Crystal & Space group & Method & Result \\
\hline
SrIr$_3$Al$_2$ & P6/mmm & r2SCAN & states at the Fermi level per eV per atom of its element (Sr 4d) 0.27; states at the Fermi level per eV per atom of its element (Ir 5d) 0.66; states at the Fermi level per eV per atom of its element (Al 3p) 0.30 \\
Na$_6$UO$_6$ & R$\bar{3}$ & r2SCAN & mean Bader charge (Na) 0.86 e; mean Bader charge (U) 2.88 e; mean Bader charge (O) -1.34 e \\